Relaxed structures from a DFT study of interstitial Ar in MgZnSe2 (P-4m2)

They can include metastable forms and reference structures, such as a clean host or a free molecule. Learned potentials proposed many of the starting structures, and made any amorphous part.

A periodic cell (ArMg24Se48Zn24, charge -1, atomic moments summing to 0.5 μB), relaxed in r2SCAN+rVV10:
97
Lattice="0 8.1612 11.6317 8.1612 -12.2419 0 8.1612 12.2419 0" pbc="T T T"
Mg 4.072 -4.118 0.005
Mg 4.044 0.007 0.004
Mg 8.124 0.027 0.004
Mg 12.218 0.065 0.016
Mg 12.541 3.84 0.032
Mg 4.117 4.118 -0.001
Se 14.926 2.282 0.736
Se 12.274 6.016 1.448
Se 8.139 -6.106 1.469
Se 4.073 -2.048 1.52
Se 8.154 -2.019 1.52
Se 12.23 -2.009 1.519
Se 4.295 2.075 1.456
Se 8.08 2.059 1.525
Se 8.147 6.147 1.476
Se 4.083 6.163 1.504
Se 8.119 10.304 1.486
Se 11.834 1.977 1.646
Ar 1.273 1.355 1.787
Zn 10.18 -6.088 2.847
Zn 10.221 6.071 2.82
Zn 6.101 -6.149 2.878
Zn 6.118 -2.04 2.914
Zn 10.191 -2.018 2.903
Zn 13.948 2.056 2.909
Zn 6.132 6.167 2.891
Zn 6.106 10.244 2.901
Zn 10.175 10.182 2.885
Zn 6.161 2.079 2.999
Zn 9.936 2.008 3.054
Zn 3.273 1.989 3.756
Se 1.958 4.119 4.191
Se 10.169 8.101 4.213
Se 6.101 -4.102 4.264
Se 10.182 -4.071 4.262
Se 6.172 -0.021 4.32
Se 14.3 0.043 4.285
Se 10.141 4.101 4.293
Se 14.251 4.07 4.293
Se 6.109 4.172 4.312
Se 6.099 8.202 4.285
Se 10.17 -0.044 4.37
Se 10.264 12.063 4.445
Mg 3.979 4.133 5.741
Mg 8.141 -4.101 5.789
Mg 12.259 -0.003 5.816
Mg 12.194 4.059 5.78
Mg 8.144 4.181 5.826
Mg 4.049 8.18 5.806
Mg 8.161 8.201 5.791
Mg 12.193 8.178 5.758
Mg 8.174 12.256 5.842
Mg 8.16 16.287 5.788
Mg 4.153 0.043 5.892
Mg 8.16 -0.018 5.894
Se 8.123 -6.151 7.302
Se 12.245 2.038 7.332
Se 3.993 2.148 7.321
Se 8.199 2.112 7.288
Se 4.003 6.149 7.342
Se 12.127 6.104 7.252
Se 12.207 10.183 7.322
Se 8.162 -2.088 7.351
Se 8.102 6.19 7.357
Se 4.062 10.209 7.353
Se 8.136 10.213 7.362
Se 8.191 14.287 7.369
Zn 6.082 2.233 8.559
Zn 14.181 6.052 8.593
Zn 6.082 -2.039 8.68
Zn 10.187 -2.045 8.742
Zn 10.209 2.05 8.722
Zn 1.969 6.149 8.744
Zn 6.045 6.176 8.71
Zn 10.149 6.161 8.719
Zn 6.101 10.209 8.738
Zn 10.186 10.238 8.745
Zn 6.131 14.276 8.704
Zn 10.211 14.254 8.815
Se 6.076 0.171 9.776
Se 14.109 8.068 9.927
Se 10.209 0.011 10.121
Se 2.012 4.102 10.132
Se 10.188 4.101 10.088
Se 14.25 4.077 10.068
Se 6.102 4.152 10.089
Se 6.077 8.18 10.114
Se 10.161 8.178 10.114
Se 6.15 12.259 10.096
Se 1.935 8.184 10.158
Se 10.32 12.22 10.185
Mg 8.02 0.138 11.422
Mg 16.048 8.274 11.523
Mg 8.146 4.119 11.61
Mg 12.229 4.123 11.613
Mg 8.213 12.242 11.614
Mg 8.117 16.387 11.626

A periodic cell (ArMg12Se24Zn12, charge -1, atomic moments summing to 0.5 μB), relaxed in r2SCAN+rVV10:
49
Lattice="-4.0806 -8.1612 -5.8158 4.0806 -8.1612 5.8158 -8.1612 4.0806 5.8158" pbc="T T T"
Zn -6.082 -6.211 -2.895
Se -2.024 -4.225 -1.572
Se -6.036 -4.146 -1.561
Se -6.154 -8.227 -1.491
Se -2.062 -8.109 -1.534
Se -1.915 -11.89 -1.428
Mg -8.066 -4.138 -0.053
Mg -4.044 -12.256 0.028
Mg -4.092 -8.231 -0.008
Mg -0.026 -8.227 -0.014
Mg -4.018 -4.159 -0.019
Se -0.174 -6.115 1.324
Se -0.004 -14.356 1.474
Se 0.073 -10.243 1.531
Se -4.147 -6.19 1.512
Se -8.113 -6.139 1.491
Se -8.153 -2.123 1.488
Se -4.039 -10.236 1.556
Se -4.096 -2.19 1.587
Se 0.008 -2.101 1.605
Zn -2.117 -6.196 2.848
Zn -10.208 -2.092 2.841
Zn -6.076 -10.265 2.927
Zn -1.965 -10.262 2.882
Zn -6.138 -6.168 2.93
Zn -10.148 -5.969 2.853
Zn -6.153 -2.129 2.91
Zn -2.047 -2.104 2.948
Se -6.111 -0.064 4.216
Se -6.049 -12.309 4.302
Se -1.996 -8.265 4.29
Se -6.068 -8.218 4.295
Ar 0.499 -6.225 4.302
Se -6.132 -4.144 4.317
Se -2.066 -4.142 4.319
Se 2.202 -8.658 4.453
Mg -8.136 0.04 5.745
Mg -8.08 -8.193 5.834
Mg -4.017 -8.242 5.793
Mg -8.076 3.949 5.841
Mg 0.117 -8.363 5.863
Mg -4.094 -4.123 5.855
Mg -4.146 -0.094 5.856
Se -4.017 -6.212 7.299
Se 0.037 -6.206 7.406
Se -4.024 -2.127 7.401
Zn -6.147 -0.849 7.932
Zn -6.037 -6.307 8.701
Zn -2.005 -6.167 8.716

A periodic cell (ArMg24Se48Zn24, charge +1, atomic moments summing to 0.7 μB), relaxed in r2SCAN+rVV10:
97
Lattice="0 8.1612 11.6317 8.1612 -12.2419 0 8.1612 12.2419 0" pbc="T T T"
Mg 4.09 -4.09 0.003
Mg 8.157 -4.084 0.037
Mg 12.244 -4.043 0.037
Mg 8.133 -0.01 0.003
Mg 12.224 0.008 0.01
Mg 12.245 4.089 0.006
Mg 8.148 8.151 0.002
Mg 8.038 -7.982 0.155
Mg 4.173 4.318 0.228
Se 8.208 -10.184 1.439
Se 4.07 -2.046 1.522
Se 8.154 -2.033 1.54
Se 8.155 2.031 1.517
Se 12.254 2.049 1.517
Se 4.098 2.068 1.51
Se 8.171 6.105 1.512
Se 12.227 6.122 1.532
Se 8.175 10.209 1.506
Se 12.24 -2.006 1.553
Se 8.075 -6.006 1.716
Se 4.136 6.299 1.741
Zn 6.111 -2.023 2.891
Zn 10.194 -2.045 2.916
Zn 2.055 2.034 2.884
Zn 6.132 2.02 2.912
Zn 14.312 2.038 2.865
Zn 10.203 2.058 2.884
Zn 10.193 6.121 2.903
Zn 6.14 10.238 2.885
Zn 10.196 10.193 2.909
Zn 6.014 -6.093 3.006
Zn 10.174 -6.094 2.999
Zn 6.226 6.159 2.986
Se 6.036 -4.031 4.315
Se 2.039 0 4.272
Se 6.126 -0.006 4.3
Se 10.194 0.011 4.268
Se 14.293 0.023 4.275
Se 2.036 4.05 4.289
Se 6.13 4.068 4.277
Se 10.196 4.081 4.281
Se 14.27 4.054 4.28
Se 6.226 8.213 4.286
Se 10.194 8.162 4.288
Se 10.176 -4.05 4.36
Mg 4.165 8.023 5.698
Mg 8.068 -4.129 5.78
Mg 4.076 -0.026 5.803
Mg 8.187 -0.022 5.803
Mg 12.222 -0.036 5.775
Mg 4.095 4.004 5.786
Mg 12.235 4.05 5.795
Mg 8.155 4.083 5.79
Mg 12.195 8.173 5.845
Mg 8.163 12.233 5.8
Mg 8.144 16.255 5.79
Mg 8.195 8.188 5.852
Se 4.14 10.065 7.208
Se 8.129 -6.185 7.299
Se 8.152 -2.091 7.346
Se 4.081 1.992 7.342
Se 8.129 2.04 7.313
Se 12.251 2.006 7.327
Se 4.088 6.039 7.303
Se 8.143 6.12 7.33
Se 12.234 6.1 7.322
Se 8.161 10.224 7.369
Se 12.241 10.206 7.366
Se 8.148 14.244 7.352
Zn 10.216 -3.009 8.136
Zn 10.187 2.309 8.55
Zn 2.018 5.78 8.621
Zn 6.106 2.025 8.736
Zn 6.111 6.084 8.724
Zn 14.267 6.077 8.71
Zn 10.191 6.279 8.65
Zn 6.124 10.155 8.733
Zn 10.203 10.225 8.738
Zn 10.199 14.17 8.705
Zn 6.124 14.259 8.748
Zn 6.096 -2.088 8.771
Se 6.144 -0.017 10.111
Se 6.133 4.055 10.115
Se 14.264 4.056 10.114
Se 10.197 4.286 10.128
Se 2.02 7.76 10.051
Se 6.091 8.128 10.101
Se 14.256 8.113 10.101
Se 10.183 8.205 10.123
Ar 2.774 10.781 10.137
Se 6.045 12.22 10.125
Se 10.19 12.206 10.144
Se 10.201 16.149 10.13
Se 10.132 1.223 10.692
Mg 4.062 8.131 11.629
Mg 16.309 8.134 11.583
Mg 8.12 12.223 11.623

A periodic cell (ArMg24Se48Zn24, charge +1, atomic moments summing to 0.7 μB), relaxed in r2SCAN+rVV10:
97
Lattice="0 8.1612 11.6317 8.1612 -12.2419 0 8.1612 12.2419 0" pbc="T T T"
Mg 12.27 0.041 0.034
Mg 16.26 0.049 0.035
Se 8.162 -6.147 1.523
Se 4.053 -2.101 1.473
Se 8.155 -2.101 1.477
Se 12.222 -2.038 1.499
Se 4.042 1.97 1.478
Se 8.149 1.977 1.496
Se 4.041 6.125 1.485
Se 8.169 6.133 1.486
Se 12.222 6.094 1.522
Se 8.146 10.211 1.496
Se 8.146 -10.164 1.558
Se 12.216 2.072 1.562
Zn 6.093 1.072 2.36
Zn 6.105 6.406 2.701
Zn 6.099 -2.394 2.795
Zn 6.105 10.379 2.829
Zn 6.112 -6.225 2.874
Zn 10.186 -6.126 2.919
Zn 10.183 -2.076 2.885
Zn 2.022 2.005 2.936
Zn 10.182 1.996 2.944
Zn 14.264 2.08 2.935
Zn 10.195 6.114 2.917
Zn 10.188 10.166 2.874
Se 6.103 -0.437 4.245
Se 6.11 -4.255 4.311
Se 10.21 -4.091 4.293
Se 10.184 -0.045 4.282
Se 14.26 0.052 4.311
Se 2.101 4.074 4.293
Se 10.109 4.074 4.294
Se 14.264 4.064 4.328
Se 10.171 8.153 4.288
Se 6.107 8.393 4.304
Se 10.179 12.204 4.273
Ar 6.052 2.612 4.458
Se 6.099 5.413 4.878
Mg 8.162 -4.075 5.811
Mg 4.053 -0.024 5.786
Mg 8.143 -0.016 5.78
Mg 12.213 0.003 5.829
Mg 0.018 4.09 5.8
Mg 12.187 4.093 5.807
Mg 8.152 8.205 5.845
Mg 12.214 8.163 5.813
Mg 8.151 12.251 5.825
Mg 4.069 8.194 5.851
Mg 3.974 4.329 5.997
Mg 8.232 4.343 5.993
Se 8.142 -6.113 7.33
Se 8.153 -2.025 7.327
Se 4.075 2.088 7.271
Se 8.121 2.1 7.261
Se 12.21 2.054 7.324
Se 12.232 6.125 7.338
Se 12.237 10.211 7.332
Se 8.148 14.298 7.327
Se 4.071 10.229 7.372
Se 8.144 10.235 7.371
Se 3.997 6.293 7.55
Se 8.22 6.298 7.548
Zn 6.118 -2.03 8.707
Zn 10.181 -2.002 8.714
Zn 6.104 2.05 8.683
Zn 10.161 2.059 8.685
Zn 14.27 6.141 8.705
Zn 6.108 10.211 8.75
Zn 10.203 10.236 8.712
Zn 6.096 14.306 8.697
Zn 10.192 14.297 8.688
Zn 1.925 6.178 8.806
Zn 6.109 6.168 8.817
Zn 10.287 6.168 8.814
Se 6.108 0.016 10.075
Se 10.18 0.034 10.093
Se 2.012 4.084 10.08
Se 6.103 4.067 10.093
Se 10.185 4.071 10.089
Se 14.258 4.097 10.082
Se 1.933 8.231 10.127
Se 10.275 8.222 10.129
Se 14.268 8.182 10.095
Se 6.099 12.27 10.091
Se 10.183 12.266 10.095
Se 6.109 8.207 10.186
Mg 8.142 -0.003 11.609
Mg 4.046 4.017 11.589
Mg 8.152 4.023 11.596
Mg 12.222 4.086 11.592
Mg 3.981 8.092 11.561
Mg 8.23 8.102 11.573
Mg 4.075 12.225 11.603
Mg 8.122 12.23 11.606
Mg 12.228 12.234 11.607
Mg 8.139 16.335 11.587

A periodic cell (ArMg12Se24Zn12, charge +1, atomic moments summing to 0.7 μB), relaxed in r2SCAN+rVV10:
49
Lattice="-4.0806 -8.1612 -5.8158 4.0806 -8.1612 5.8158 -8.1612 4.0806 5.8158" pbc="T T T"
Zn -6.265 -6.129 -3.021
Se -6.211 -8.261 -1.557
Se -1.974 -8.261 -1.564
Se -6.229 -4.001 -1.56
Se -1.988 -3.971 -1.566
Se -2.075 -12.252 -1.542
Ar -4.09 -6.123 -1.3
Mg -0.044 -12.229 -0.023
Mg -0.002 -8.162 0.013
Mg -8.223 -4.095 -0.016
Mg -4.096 -8.254 0.066
Mg -4.117 -4 0.063
Se -0.025 -14.29 1.446
Se -0.045 -10.201 1.527
Se -8.139 -6.134 1.507
Se -0.053 -6.108 1.529
Se -8.101 -2.036 1.475
Se 0.003 -2.037 1.525
Se -4.138 -10.249 1.563
Se -4.091 -2 1.552
Se -4.117 -6.123 1.716
Zn -10.095 -2.032 2.797
Zn -6.187 -10.217 2.926
Zn -2.083 -10.156 2.884
Zn -10.172 -6.174 2.858
Zn 1.988 -6.112 2.885
Zn -2.034 -2.101 2.871
Zn -6.12 -2.04 2.928
Zn -6.171 -6.123 2.992
Zn -2.05 -6.122 2.96
Se -6.169 -12.266 4.277
Se -6.165 -8.19 4.307
Se -2.059 -8.168 4.298
Se 1.998 -8.141 4.268
Se -6.14 -4.052 4.311
Se -2.053 -4.073 4.303
Se -6.144 0.003 4.279
Mg -0.023 -8.172 5.793
Mg 4.039 -8.181 5.777
Mg -4.111 -8.144 5.787
Mg -4.097 -4.056 5.808
Mg -0.017 -4.073 5.799
Mg -8.161 0.015 5.812
Mg -4.122 -0.022 5.815
Se -4.117 -6.108 7.307
Se -0.109 -6.125 7.296
Se -4.127 -2.042 7.357
Zn -6.144 -6.056 8.67
Zn -2.119 -6.129 8.718

A periodic cell (ArMg12Se24Zn12, charge +1, atomic moments summing to 0.7 μB), relaxed in r2SCAN+rVV10 with forces of up to 0.10 eV/Å left:
49
Lattice="-4.0806 -8.1612 -5.8158 4.0806 -8.1612 5.8158 -8.1612 4.0806 5.8158" pbc="T T T"
Zn -6.005 -6.371 -2.887
Se -2.078 -12.297 -1.566
Se -2.012 -8.202 -1.625
Se -2.059 -4.17 -1.555
Se -6.08 -8.31 -1.475
Se -6.1 -4.413 -1.485
Mg -3.977 -8.22 -0.04
Mg -8.176 -4.113 0.003
Mg -4.049 -4.092 -0.014
Se 0.019 -10.395 1.387
Se 0.007 -6.201 1.441
Se 0.006 -2.1 1.431
Se -8.098 -2.001 1.44
Se -4.129 -1.973 1.424
Se 0.018 -14.36 1.455
Se -4.068 -10.294 1.455
Se -8.158 -6.156 1.515
Se -4.111 -6.151 1.45
Zn -2.049 -11.231 2.326
Zn -2.048 -5.931 2.66
Zn -2.056 -1.91 2.688
Zn -10.164 -2.088 2.801
Zn -6.101 -10.295 2.874
Zn -10.217 -6.182 2.858
Zn -6.122 -6.147 2.889
Zn -6.106 -2.071 2.902
Zn 1.9 -10.239 3.016
Ar -1.64 -9.486 4.22
Se -6.007 -8.221 4.203
Se -2.101 -3.868 4.198
Se -6.139 -12.239 4.334
Se 1.858 -8.159 4.323
Se -6.103 -4.121 4.27
Se -6.087 -0.044 4.276
Se -2.177 -6.745 4.901
Mg -8.095 -8.319 5.626
Mg 3.996 -8.221 5.733
Mg -8.179 -4.189 5.748
Mg -0.085 -4.171 5.714
Mg -8.153 -0.07 5.737
Mg -4.082 -4.125 5.83
Mg -4.077 -0.045 5.827
Mg -4.222 -7.944 5.99
Mg -0.05 -7.894 5.965
Se -4.081 -2.075 7.352
Se 0.068 -5.976 7.537
Se -4.201 -5.992 7.573
Zn -6.14 -2.09 8.694
Zn -2.06 -6.122 8.803

A periodic cell (ArMg12Se24Zn12, charge +2), relaxed in HSE06 with forces of up to 0.16 eV/Å left:
49
Lattice="-4.0806 -8.1612 -5.8158 4.0806 -8.1612 5.8158 -8.1612 4.0806 5.8158" pbc="T T T"
Zn -2.076 -10.277 -2.91
Zn -6.072 -6.468 -2.809
Se -2.053 -8.212 -1.592
Se -2.114 -12.276 -1.47
Se -6.168 -8.505 -1.456
Se -6.171 -4.439 -1.456
Se -2.087 -4.184 -1.53
Mg -4.053 -8.3 -0.08
Mg -4.1 -4.096 -0.05
Mg -0.123 -0.09 0.004
Mg -4.072 -12.272 0.121
Mg -8.219 -4.092 0.075
Se -4.233 -6.197 1.35
Se 0.094 -6.233 1.363
Se -4.199 -2.014 1.419
Se -0.059 -14.383 1.521
Se -0.015 -10.339 1.472
Se -0.026 -2.173 1.482
Se -8.164 -1.958 1.478
Se -4.073 -10.222 1.6
Se -8.188 -6.147 1.553
Zn -2.07 -6.298 2.268
Zn -2.037 -11.161 2.452
Zn -2.123 -2.045 2.637
Zn -10.222 -2.098 2.834
Zn -6.161 -6.172 2.933
Zn -6.174 -2.064 2.923
Zn -6.133 -10.288 2.99
Zn 1.898 -10.263 3.045
Zn 1.986 -6.151 2.995
Se -6.063 -8.194 4.298
Se -6.096 -4.125 4.27
Se -6.099 -0.049 4.307
Se -6.182 -12.249 4.417
Se 1.853 -8.184 4.354
Ar -2.114 -9.367 4.521
Se -2.147 -4.095 4.586
Se -2.155 -6.473 4.657
Mg -8.144 -8.306 5.742
Mg -8.179 -4.233 5.701
Mg -8.173 -0.072 5.716
Mg -4.124 -0.031 5.88
Mg -4.286 -7.884 6.036
Mg -0.033 -7.907 5.962
Mg -4.283 -4.018 6.035
Se -4.118 -1.986 7.485
Se -4.183 -5.982 7.609
Se 0.013 -6.046 7.573
Zn -2.067 -6.113 8.88

A periodic cell (ArMg12Se24Zn12, charge +1, net moment 1 μB), relaxed in HSE06:
49
Lattice="-4.0806 -8.1612 -5.8158 4.0806 -8.1612 5.8158 -8.1612 4.0806 5.8158" pbc="T T T"
Zn -6.101 -6.21 -2.936
Ar -1.645 -5.393 -1.593
Se -6.007 -4.136 -1.603
Se -1.998 -12.405 -1.47
Se -2.023 -8.487 -1.485
Se -6.139 -8.158 -1.476
Se -2.171 -2.658 -0.916
Mg -8.095 -4.238 -0.189
Mg -4.094 -8.192 0.002
Mg -4.223 -3.861 0.176
Mg -0.04 -3.81 0.153
Se 0.006 -14.376 1.444
Se -0.033 -10.233 1.439
Se -4.02 -6.079 1.433
Se -0.049 -6.053 1.418
Se -8.144 -2.234 1.382
Se -4.076 -10.237 1.507
Se -8.146 -6.196 1.452
Se 0.07 -1.89 1.718
Se -4.2 -1.912 1.755
Zn -10.215 -3.073 2.32
Zn -6.084 -6.165 2.802
Zn -6.132 -10.261 2.857
Zn -2.042 -10.226 2.887
Zn -10.088 -6.377 2.937
Zn -2.028 -6.154 2.901
Zn -6.266 -2.077 3.017
Zn -2.057 -2.039 2.986
Se -6.092 -8.201 4.195
Se 1.975 -7.977 4.22
Se -6.156 -12.295 4.256
Se -2.024 -8.201 4.276
Se -6.139 -4.169 4.267
Se -2.007 -4.124 4.279
Se -6.299 0.005 4.327
Mg -4.099 -8.271 5.748
Mg 4.001 -8.254 5.714
Mg -4.072 -4.15 5.737
Mg -4.165 -0.058 5.736
Mg -8.057 -8.222 5.771
Mg -0.011 -8.207 5.838
Mg -8.134 -4.089 5.798
Mg 0.005 -4.125 5.824
Se -4.069 -6.201 7.249
Se -4.071 -2.101 7.241
Se 0.003 -6.153 7.348
Zn -6.13 -5.93 8.464
Zn -6.135 -1.929 8.506
Zn -2.054 -6.168 8.693

A periodic cell (ArMg12Se24Zn12), relaxed in HSE06:
49
Lattice="-4.0806 -8.1612 -5.8158 4.0806 -8.1612 5.8158 -8.1612 4.0806 5.8158" pbc="T T T"
Zn -6.278 -6.136 -3.013
Se -6.215 -8.257 -1.553
Se -6.229 -4.018 -1.552
Se -2.067 -12.249 -1.541
Se -1.978 -8.233 -1.55
Se -1.995 -3.989 -1.548
Ar -4.093 -6.117 -1.308
Mg -0.047 -12.235 -0.009
Mg -0.009 -8.165 0.022
Mg -8.223 -4.101 -0.018
Mg -0.011 -4.061 0.004
Mg -4.104 -8.256 0.054
Mg -4.118 -3.997 0.058
Se -0.025 -14.289 1.452
Se -0.035 -10.206 1.522
Se -8.144 -6.139 1.499
Se -0.05 -6.109 1.512
Se -8.09 -2.037 1.455
Se -4.097 -1.999 1.546
Se 0.004 -2.033 1.516
Se -4.14 -10.248 1.553
Se -4.105 -6.128 1.665
Zn -10.081 -2.025 2.805
Zn -6.19 -10.212 2.928
Zn -2.082 -10.171 2.897
Zn -10.176 -6.151 2.877
Zn 1.987 -6.114 2.892
Zn -2.037 -2.093 2.887
Zn -6.122 -2.036 2.938
Zn -6.153 -6.12 2.968
Zn -2.049 -6.12 2.956
Se -6.179 -12.264 4.286
Se -6.17 -8.177 4.313
Se -2.057 -8.166 4.301
Se 2.002 -8.144 4.274
Se -6.143 -4.062 4.321
Se -2.047 -4.08 4.309
Se -6.149 0.009 4.295
Mg -0.021 -8.18 5.789
Mg 4.03 -8.177 5.792
Mg -4.109 -8.139 5.784
Mg -4.09 -4.058 5.805
Mg -0.011 -4.068 5.793
Mg -4.115 -0.023 5.811
Se -4.117 -6.104 7.295
Se -0.116 -6.127 7.271
Se -4.127 -2.041 7.343
Zn -6.138 -6.077 8.691
Zn -2.115 -6.13 8.717

A periodic cell (ArMg12Se24Zn12, charge -1, net moment 1 μB), relaxed in HSE06:
49
Lattice="-4.0806 -8.1612 -5.8158 4.0806 -8.1612 5.8158 -8.1612 4.0806 5.8158" pbc="T T T"
Zn -5.957 -6.119 -2.814
Se -2.02 -12.282 -1.478
Se -6.06 -8.192 -1.488
Se -6.066 -4.083 -1.496
Se -1.925 -8.243 -1.413
Se -1.967 -4.1 -1.424
Mg -4.039 -8.259 0.036
Mg -4.066 -4.099 0.015
Mg -8.091 -3.938 0.048
Mg -8.073 -8.2 0.071
Mg -0.029 -0.061 0.067
Se -4.298 -10.329 1.462
Se -0.032 -6.255 1.532
Se -4.052 -6.176 1.482
Se -8.174 -6.085 1.48
Se -4.027 -2.034 1.5
Se 0.125 -14.334 1.576
Se 0.035 -2.104 1.577
Se -8.161 -1.894 1.579
Ar -1.253 -9.465 2.037
Zn -6.326 -10.433 2.782
Zn -6.125 -6.192 2.836
Zn -10.148 -6.15 2.942
Zn -2.024 -2.053 2.942
Zn -6.067 -1.963 2.859
Zn 1.963 -6.173 2.955
Zn -2.087 -6.138 2.958
Zn -10.104 -2.089 3.029
Zn -3.429 -10.059 3.863
Se -6.133 -8.348 4.03
Se -5.999 -4.066 4.102
Se -2.037 -4.085 4.3
Se -6.109 -12.255 4.43
Se 1.971 -8.185 4.382
Se -6.024 -0.044 4.395
Se -2.327 -7.9 4.628
Mg -8.04 -8.326 5.716
Mg -7.89 -4.215 5.765
Mg -4.106 -4.23 5.817
Mg -0.008 -4.194 5.831
Mg -0.126 -8.143 5.854
Mg -8.088 -0.082 5.891
Mg -4.524 -7.859 6.037
Se -6.796 -6.371 6.666
Se -4.266 -2.145 7.276
Se 0.198 -6.161 7.413
Se -3.69 -6.005 7.588
Zn -5.786 -6.129 8.859
Zn -1.715 -6.128 8.92

A periodic cell (ArMg12Se24Zn12, charge -2), relaxed in HSE06:
49
Lattice="-4.0806 -8.1612 -5.8158 4.0806 -8.1612 5.8158 -8.1612 4.0806 5.8158" pbc="T T T"
Zn -6.336 -6.058 -2.985
Se -2.151 -4.081 -1.663
Se -2.076 -12.397 -1.647
Se -6.156 -8.117 -1.582
Se -6.169 -4.032 -1.599
Se -2.155 -8.905 -1.155
Mg -0.141 -12.044 -0.07
Mg -0.111 -4.209 -0.134
Mg -4.101 -4.034 -0.101
Mg -4.008 -12.17 -0.029
Mg -4.167 -8.189 0.004
Mg -8.144 -8.143 -0.006
Mg -8.142 -4.022 -0.026
Se -0.529 -14.09 1.242
Se -7.619 -1.905 1.249
Se 0.015 -2.096 1.34
Se -0.038 -10.014 1.424
Se -4.061 -6.083 1.436
Se -8.119 -6.106 1.494
Se -3.913 -2.021 1.47
Se -4.208 -10.203 1.585
Se 0.02 -6.093 1.558
Ar -10.283 -3.447 1.837
Zn -2.059 -10.139 2.807
Zn -10.259 -6.336 2.802
Zn -1.897 -2.003 2.847
Zn 1.872 -10.233 2.873
Zn 2.031 -6.267 2.895
Zn -6.062 -6.141 2.869
Zn -2.019 -6.045 2.854
Zn -5.872 -2.052 2.945
Zn -6.199 -10.23 2.976
Zn -8.672 -2.037 3.69
Se -2.082 -8.079 4.197
Se 1.923 -8.242 4.269
Se -6.177 -8.144 4.308
Se -5.967 -4.139 4.274
Se -1.982 -4.018 4.271
Se -6.092 0.027 4.305
Se -6.211 -12.246 4.35
Mg -8.205 -3.839 5.58
Mg -0.102 -8.129 5.802
Mg 3.901 -8.064 5.811
Mg -4.082 -8.042 5.752
Mg -3.985 -4.091 5.82
Se -0.229 -6.069 7.284
Se -4.091 -2.044 7.31
Se -4.178 -6.086 7.356
Zn -2.17 -6.098 8.746

A periodic cell (ArMg12Se24Zn12, charge +2), relaxed in DD-RSH-CAM with forces of up to 0.25 eV/Å left:
49
Lattice="-4.0806 -8.1612 -5.8158 4.0806 -8.1612 5.8158 -8.1612 4.0806 5.8158" pbc="T T T"
Zn -2.079 -10.277 -2.911
Zn -6.068 -6.468 -2.795
Se -2.054 -8.212 -1.574
Se -2.113 -12.274 -1.451
Se -2.087 -4.187 -1.512
Se -6.169 -8.521 -1.443
Se -6.174 -4.431 -1.439
Mg -4.059 -8.299 -0.081
Mg -4.105 -4.095 -0.05
Mg -0.121 -0.088 0.004
Mg -4.074 -12.27 0.121
Mg -8.218 -4.09 0.076
Se -4.237 -6.197 1.334
Se 0.102 -6.233 1.346
Se -4.202 -2.008 1.398
Se -0.062 -14.378 1.508
Se -0.012 -10.335 1.457
Se -8.19 -6.146 1.538
Se -0.031 -2.172 1.468
Se -8.16 -1.952 1.459
Se -4.074 -10.219 1.585
Zn -2.069 -6.302 2.26
Zn -2.035 -11.159 2.454
Zn -2.129 -2.07 2.646
Zn -10.221 -2.098 2.833
Zn -6.16 -6.172 2.93
Zn -6.173 -2.065 2.922
Zn -6.132 -10.286 2.989
Zn 1.894 -10.261 3.049
Zn 1.985 -6.149 2.996
Se -6.061 -8.193 4.312
Se -6.094 -4.127 4.283
Se -6.096 -0.05 4.319
Se -6.182 -12.248 4.432
Se 1.853 -8.181 4.372
Ar -2.112 -9.362 4.51
Se -2.152 -4.128 4.605
Se -2.156 -6.481 4.656
Mg -8.14 -8.303 5.742
Mg -8.175 -4.232 5.701
Mg -8.169 -0.071 5.716
Mg -4.121 -0.03 5.879
Mg -4.283 -7.881 6.034
Mg -0.037 -7.902 5.961
Mg -4.288 -4.017 6.039
Se -4.118 -1.983 7.471
Se -4.185 -5.981 7.601
Se 0.021 -6.038 7.564
Zn -2.065 -6.111 8.88

A periodic cell (ArMg12Se24Zn12, charge +1, net moment 1 μB), relaxed in DD-RSH-CAM with forces of up to 0.12 eV/Å left:
49
Lattice="-4.0806 -8.1612 -5.8158 4.0806 -8.1612 5.8158 -8.1612 4.0806 5.8158" pbc="T T T"
Zn -6.099 -6.207 -2.936
Ar -1.639 -5.391 -1.607
Se -6.005 -4.135 -1.588
Se -1.999 -12.414 -1.454
Se -2.026 -8.48 -1.468
Se -6.138 -8.158 -1.462
Se -2.171 -2.677 -0.922
Mg -8.091 -4.233 -0.189
Mg -4.094 -8.191 0.002
Mg -4.224 -3.859 0.178
Mg -0.042 -3.809 0.152
Se 0.006 -14.37 1.432
Se -0.037 -10.235 1.422
Se -8.149 -6.192 1.438
Se -4.017 -6.075 1.415
Se -0.052 -6.051 1.4
Se -8.143 -2.229 1.367
Se -4.078 -10.236 1.493
Se -4.203 -1.91 1.747
Se 0.077 -1.884 1.706
Zn -10.214 -3.074 2.321
Zn -6.082 -6.164 2.801
Zn -6.135 -10.262 2.857
Zn -2.043 -10.227 2.886
Zn -10.083 -6.377 2.948
Zn -2.028 -6.156 2.901
Zn -6.272 -2.074 3.021
Zn -2.055 -2.038 2.986
Se -6.092 -8.2 4.21
Se 1.969 -7.997 4.245
Se -6.154 -12.296 4.274
Se -2.025 -8.203 4.29
Se -6.139 -4.169 4.283
Se -2.005 -4.125 4.292
Se -6.298 0.008 4.345
Mg -4.098 -8.272 5.747
Mg 4.002 -8.248 5.716
Mg -4.07 -4.15 5.735
Mg -4.162 -0.057 5.736
Mg -8.059 -8.222 5.77
Mg -0.019 -8.205 5.844
Mg -8.137 -4.09 5.797
Mg 0.006 -4.123 5.824
Se -4.062 -6.204 7.229
Se -4.074 -2.102 7.226
Se 0.005 -6.149 7.335
Zn -6.129 -5.93 8.451
Zn -6.138 -1.943 8.513
Zn -2.053 -6.169 8.693
